DFT results

According to r2SCAN+rVV10, a surface Ti atom (bonded to 4 O and 2 F; 1.9 Å below the surface's top heavy atom; one of 6 alike) of rutile TiO2(110) fluorinated to 5.2 bridging and 5.2 terminal F atoms nm⁻² (remark: one of several forms of this termination; the surface is metastable, as it has a lower form) has a smallest bond length d(Ti–O) of 1.86 Å, a Ti-O bond length (max) of 2.02 Å and a Ti–F bond length of 1.97 Å.
According to r2SCAN+rVV10, a surface Ti atom (bonded to 2 O and 3 N, and to O of the adsorbate; 1.1 Å below the adsorbate-free surface's top heavy atom; one of 3 alike) beside reacted butanal (turned into C4H9O2 (with OH from the slab, on Ti)) on O-terminated TiN(111) (1 ML of O on the sites of the next N layer, with H on one third of the O atoms) (surface coverage 1.08 nm⁻²) (remark: an idealized termination; other products may be lower) has a smallest bond length d(Ti–O) of 1.97 Å, a Ti-O bond length (max) of 2.01 Å, a smallest bond length d(Ti–N) of 2.06 Å, a Ti-N bond length (max) of 2.12 Å and a d(Ti–O_ads) of 2.14 Å.